Computed values

r2SCAN gives C₁₂H₁₁NO₇ in #2 a r2SCAN gap without the coupling of 2.79 eV.